NH3 adsorbed on Mo(321) by detailed balance with unit sticking on RPBE//rev-vdW-DF2 (remark: the same calculation in rev-vdW-DF2 missed its lab check on binding energies) → desorption rate constant at 200 °C, log10(k/s⁻¹) 7.9, desorption rate constant at 300 °C, log10(k/s⁻¹) 9.1, desorption rate constant at 400 °C, log10(k/s⁻¹) 9.9
lithium- and tantalum-codoped wurtzite AlN, with 8.33% and 8.33% of cation sites occupied, respectively, zero pressure, one Al₄₀Li₄Ta₄N₄₈ SQS by DFT-LDA → piezoelectrically stiffened longitudinal sound velocity along the c axis 8.12 km s⁻¹
hydroxylated m-ZrO₂(-111) slab with 4.5 bridge-bonded OH per nm² of surface, Zr atom (in C9H17N2Zr; bonded to 2 N and 5 C, and to 2 O of the surface) of the adsorbed product of the step O-H* + ZrCp(NMe2)3 → O-Zr(C5H5)(NMe2)2* + HNMe2, θ = 0.75 nm⁻² by PBEsol ΔSCF on r2SCAN+rVV10 geometries (remark: its lab check passed, but had no case like this; the product may have lower forms; less sure for a transition metal in a compound) → Zr 3d5/2 relative binding energy (substrate line set to zero) -0.37 eV
alpha-SnO [P4/nmm], Mn on Sn's site by hybrid DFT (HSE06) (remark: this method missed its lab check) → only stable charge state q 0.00 e
oxygen vacancy (V_O) close to the interface between amorphous SiO₂ and amorphous InGaZnO₄ (model 2), 6.4 Å into the amorphous InGaZnO4 from interface 2, total charge 0, reaction: the O vacancy + H2 → 2 H on its cations by RPBE + transition-state theory with a kT/h prefactor (remark: one path at one site in one model; not checked against measurements) → log10 of the backward rate constant in s⁻¹, including ZPE correction, at 125 °C 0.7, log10 of the backward rate constant in s⁻¹, including ZPE correction, at 400 °C 5.9
bare Ru(0001) surface, reaction Ru(dmpd)2 → C14H21Ru* + H* (by C-H scission; Ru(dmpd)2 = bis(2,4-dimethylpentadienyl)ruthenium) at a full inhibitor layer of aniline (bound by aniline → C6H6N* + ½ H2; 1.9 per nm²), less one molecule per cell,, surface cell area 1.57 nm², p = 10 Pa by transition-state theory on optB88-vdW//r2SCAN+rVV10 (remark: not checked against measurements; with estimated vibrations) → Arrhenius activation energy Ea with the adsorbed state as initial state, T = 250 °C 0.08 eV, common logarithm of the forward reaction rate coefficient (per second, from the adsorbed state) at 250 °C 12.3, log10 of the back-reaction rate constant in s⁻¹ at 250 °C 5.9, base-10 logarithm of the reactive sticking coefficient, 250 °C 0.0
V_O in amorphous Ga-Zn-O (Ga:Zn = 2:1 at. ratio), mean over samples by DD-PBE0 + transition-state theory with r2SCAN prefactors (remark: a learned potential made the glass; not checked against measurements) → log10 D (cm²/s) at 100 °C, EF at the CBM, with trapping in charge state 0 -45.3, log10 D (cm²/s) at 200 °C, EF at the CBM, with trapping in charge state 0 -35.9, log10 D (cm²/s) at 300 °C, EF at the CBM, with trapping in charge state 0 -29.7, log10 D (cm²/s) at 400 °C, EF at the CBM, with trapping in charge state 0 -25.4
CoSi₂ [Fm-3m], free-standing 0.71 nm thick (100) film, 5 atomic planes, Si termination on each side, ordered Cl adsorption on the top surface at 7.1 atoms nm⁻², [001] transport at 300 K by RPBE on rescaled r2SCAN geometries (remark: not checked against measurements) → width-normalized ballistic conductance 7.08 G₀/nm, ballistic conductance per unit area 0.765 ×10¹⁵ S/m², ballistic conductance per area normalized to the bulk value 0.971, σ/σ_bulk (same constant τ) 0.718, ballistic conductance ratio G/G_clean (same crystallographic direction) 1.03
GaInO₄Zn [R3m], As_In center, single-mode RTA at T = 300 K, ordered approximant, net defect charge +2 e, 1×10²⁶ defects/m³, e-ph scattering omitted by HSE06 (partly with r2SCAN force constants) + T-matrix and Boltzmann transport (remark: the same calculation in r2SCAN missed its lab check on dopants that give free carriers; the defect's scattering is probably a little low; the real, disordered material conducts heat much less well) → frequency below which phonons carry 50% of the heat 1.6 THz, phonon MFP at 50% thermal conductivity accumulation 230 nm
8-formula-unit SrHfO₃ perovskite supercell with 1 Ta substituted for Hf and 1 N for O, stress-free P1 cell, most stable ordering found, pseudocubic frame with a ≤ b ≤ c, single-domain state at 0 K, strain held fixed by DFT-LDA (remark: the same calculation in r2SCAN+rVV10 missed its lab check; the cell is polar, so this may be a frozen ferroelectric's response) → Tr(ε_static)/3 31.0, static relative permittivity along the a axis 32.3, static dielectric tensor component εbb 30.1, static permittivity parallel to the c axis 30.8
an SnS-type monolayer of SnTe, at -2% biaxial strain, in a form with the polar displacement turned along the zigzag axis, on the polar form's lattice by DFT (r2SCAN) (remark: not checked against measurements) → relative energy E_rel with the polar configuration as reference 10.61 meV per 4-atom cell
interstitial S inside the layer in free-standing monolayer WS2 (2H) under 4% biaxial tension by hybrid DFT (HSE06) (remark: the same atoms are lower as another defect; not checked against measurements) → E_f^0 referenced to α-sulfur 4.80 eV, zero-charge formation energy in W-rich growth conditions 6.09 eV, zero-charge formation energy in S-rich growth conditions 4.80 eV
amorphous In-Zn oxide (In:Zn = 1:1), O atom (bonded to 1 In and 3 Zn; 2.98 Å from the defect) at an O vacancy holding two H (charge +2; as one H on metal and a hydroxyl; the missing O was bonded to 3 In and 1 Zn; nearest metals Zn at 1.9 Å, In at 2.2 Å, In at 2.2 Å, In at 2.7 Å and Zn at 3.3 Å) by HSE06 on r2SCAN geometries (remark: such values missed their lab check; a learned potential made the glass; the structure isn't a minimum in HSE06) → ¹⁷O quadrupolar coupling constant C_Q -1.58 MHz
OH-terminated amorphous HfO₂ (6.7 OH nm⁻²), surface Hf atom (bonded to 6 O, and to F of the adsorbate; 3.1 Å below the adsorbate-free surface's top heavy atom) beside intact adsorbed WF6, θ = 0.84 nm⁻² by r2SCAN ΔSCF on r2SCAN+rVV10 geometries (remark: its lab check passed, but had no case like this; one small patch, and a learned potential made the glass; partly dissociated, with a bond stretched by over 18%; its calibration, in a metal, may not carry over; a bond of the surface opens; less sure for a transition metal in a compound) → hafnium 4f7/2 ionisation energy referred to the adsorbate-free surface's vacuum level after calibration against a single measured line 21.26 eV
C₂H₄NO₂⁻ binding to [Ga(H₂O)₆]³⁺ in water to give [Ga(C₂H₄NO₂)(H₂O)₄]²⁺ with release of 2 H₂O, ligand, in any protonation state: glycinate by PBE0-D3(BJ)/SMD//B3LYP-D4 with no outer waters (remark: the same calculation in ωB97M-V/SMD missed its lab check; the method's mean absolute error on like measurements is 8.8 log units) → log₁₀ K_bind (25 °C) 22.8
AlCl3 adsorbed on Si(100)-(2×1), with one OH and one H on each dimer, and every OH on the same side of the row, coverage 0.85 per nm², intact by r2SCAN+rVV10 (remark: not checked against measurements; counts from the monomer, though the vapour can be largely dimers) → adsorption energy E_ads (negative = exothermic) -2.00 eV
H₂F₃⁻-mediated Si–O bond scission in the SiO₂ model cluster Si(OSiH₃)₃-OH in water, 3 extra explicit H2O, [etchant] = 1 M, associative pathway by LC-ωPBE-D3(BJ)/SMD//B3LYP-D4 (remark: this method missed its lab check; the change with temperature is unreliable) → log10(k_Eyring/s⁻¹) per bond at 80 °C with 1 mol/L etchant 2.7
reaction SiH₂I₂* → SiHI₂* + H* on Ru/Si-terminated CsCl-type RuSi(110) by RPBE//rev-vdW-DF2 (remark: not checked against measurements) → reaction energy E_rxn, non-interacting separate adsorbates -0.22 eV
t-Te, B_Te center by r2SCAN+rVV10 → boron Bader net charge at a total defect charge of -1 -0.11 e, boron Bader net charge at a total defect charge of -3 -0.08 e
clean TiN(100), reaction [C4H9S]* + Hf(NMe2)4 → NMe2* + [C4H9S]Hf(NMe2)3 (Hf(NMe2)4 = tetrakis(dimethylamido)hafnium) at a full inhibitor layer of butanethiol (bound by BuSH → C4H9S* + ½ H2; 5.6 per nm²), surface cell area 1.78 nm², p = 10 Pa by transition-state theory on r2SCAN+rVV10 (remark: not checked against measurements; from a constrained structure, not a true saddle; its electronic state is in doubt; the final products' energy is unknown; the reference layer relaxed to a lower form; with estimated vibrations) → log10 of the site-normalised net rate (s⁻¹) at 150 °C, parallel reactions not considered -79.9, log10 of the site-normalised net rate (s⁻¹) at 250 °C, parallel reactions not considered -66.1, log10 of the site-normalised net rate (s⁻¹) at 350 °C, parallel reactions not considered -56.6
CuCl₂ (001) surface, top Cu atom (originally bonded to 4 Cl) carrying 2 C2H5 (the surface has 2 Cl fewer), surface area of 1.67 nm² per cell by r2SCAN+rVV10 (remark: a lower magnetic state may exist; a state may be metastable; an electron also moves, which the equation doesn't show; its electronic state is in doubt) → QTAIM charge of the Cu atom 0.74 e, total Bader charge of the ligands -0.09 e, outward displacement Δz of the copper atom 0.68 angstrom, shortest surface bond of the Cu atom 2.36 angstrom, residual coordination number of the Cu atom to the surface 2
isolated system of one neutral osmium atom and one neutral platinum atom, lowest-lying state found, classical elastic scattering, repulsive part of the interaction, vs. relative kinetic energy by scalar-relativistic Hartree-Fock (remark: not checked against measurements) → diffusion cross section at 100 eV 5.40 Å², diffusion cross section at 300 eV 3.66 Å², diffusion cross section at 1000 eV 2.23 Å², diffusion cross section at 3000 eV 1.32 Å²
hydroxylated α-Al2O3(0001), with 15.3 bridging OH per nm², ordered monolayer of the aminosilane C12H29NSi (O-H* + R-SiMe2(NMe2) → O-SiMe2R* + HNMe2, R = octyl), 3.41 molecules per nm², 2 per cell by rev-vdW-DF2 → number of gauche torsions along the tails, Ng 0 per cell, average number of bonds between adsorbate and surface, Nb 1 per molecule, mean bond length between adsorbate Si and surface O 1.67 angstrom
the aqueous equilibrium [NbO(OH)3(H2O)2] ⇌ [NbO(OH)4(H2O)]⁻ + H⁺ by LC-ωPBE-D3(BJ)/SMD//B3LYP-D4 with no outer waters and a literature proton hydration energy (remark: the same calculation in ωB97M-V/SMD missed its lab check; the method's mean absolute error on like measurements is 4.1 log units) → acid ionization constant (pK_a) at 25 °C 8.7